ωB97M-V/C-PCM//B3LYP-D4 predicts that the reaction in water of the H₂PO₄⁻ anion with the silicon nitride model compound Si(NH₂)₂F-N(SiH₃)₂ to break the Si–N bond (explicit solvation by 3 further H2O, 1 mol dm⁻³ etchant, by an associative mechanism) (remark: this method missed its lab check; the change with temperature is unreliable; probably overstates the barrier, as another protonated group would leave first; ωB97M-V's Si-N barriers are far below those from measured etch rates) has a base-10 logarithm of the per-bond Eyring rate in s⁻¹ at 80 °C and an etchant concentration of 1 mol L⁻¹ of 3.6 and a base-10 logarithm of the per-bond Eyring rate in s⁻¹ at 160 °C and an etchant concentration of 1 mol L⁻¹ of 5.3.
PBEsol on rescaled r²SCAN geometries gives a free-standing 1.12 nm thick (101) film of CuAl2 (space group I4/mcm) (18 atomic layers, both faces Al-terminated and cut 0.34 Å above the next Cu layer, with 4.3 F atoms/nm² adsorbed in an ordered layer on the top face) a density of states at the Fermi energy per conductor atom of 0.321 states/(eV atom).
rev-vdW-DF2 predicts that the band of the Si-Si stretch of SiH3 bonded to Si (mixed with the motion of the slab's own bonds; one mode per cell) at the reacting site after the step SiH3CH3(g) → SiH3* + CH3* (at the two atoms of one dimer (bare Si and bare Si)) on otherwise H-covered Si(001)-2×1 (2.4 nm² cell) (remark: not checked against measurements; the product may have lower forms) has a per-cell infrared absorption intensity for light polarized normal to the surface of 0.3 km/mol.
RPBE//rev-vdW-DF2 gives the reaction Ru(hfac)2(CO)2* → Ru(CF3C(O)CC(CF3)O)(hfac)(CO)2* + H* on Ru(0001) precovered with 5.0 O per nm² (1.59 nm² cell, hfac: hexafluoroacetylacetonate) (remark: the barrier may be too high, as the path starts above the reactants' lowest state) a ΔEa,app (covered − clean), with gas-phase reference states of 1.73 eV.
TASK gives an O vacancy near the interface of amorphous HfO2 on amorphous SiO2 (1.5 Å into the amorphous SiO2 from interface 1) (remark: one site in one model; the same calculation in HSE06 missed its lab check) a thermodynamic charge-state transition energy (+2/0) measured from the valence band top of amorphous HfO₂ of 2.91 eV.
DD-PBE0 gives O_i in a-InGaZnO₄ (site where it relaxes to a peroxide ion in the 0 charge state, with one O coordinated to Ga at 1.95 and 2.16 Å and the other to Zn at 1.99 Å and Ga at 2.03 Å) (remark: a learned potential made the glass; not checked against measurements, and a related check on crystals missed; one site in one model; includes a lasting rearrangement of the glass) a (0/-2) transition level below the conduction band of 1.02 eV.
PBEsol gives Ru on the Co site at the CSL interface between Si-terminated CoSi₂(111) and Ta-terminated TaN(0001) in the WC structure (one solute atom per 0.86 nm², with TaN strained -2.2% and -2.2% to fit a 7:12 surface-cell match at 10.9° rotation) (remark: the same calculation in r2SCAN missed its lab check; an idealized interface, with no sites tried inside the TaN; the conductor would break within itself first) a free-surface minus interface segregation energy per solute atom (Rice-Wang, negative = embrittling), with the solute on the CoSi₂ fracture surface of 0.56 eV.
HSE06 gives Zn_Ga-Cd_Ga in cubic gallium(III) phosphide (charge -1, spin 1/2, about Cs symmetry, nucleus: P with 4 Ga at 2.35 to 2.37 Å, 3.73 Å from the atom with the most spin, mean of 2 alike) a ∫(ρ↑ − ρ↓) dV over the atom's Voronoi cell of 0.027 electrons, a local s-channel spin population (PAW-sphere projection) of 0.001 electrons and a PAW-sphere p spin population of the atom of 0.018 electrons.